BN (F4̄3m, #216), Mg_B–V_N pair, charge -1, spin 1/2, about Cs symmetry, nucleus: B with 3 N at 1.52 to 1.61 Å, 2.75 Å from the atom with the most spin, mean of 2 alike / r2SCAN on HSE06 geometries / quadrupole coupling eQVzz/h of ¹¹B: -0.73 MHz / net spin on the atom (in its Voronoi cell): 0.080 electrons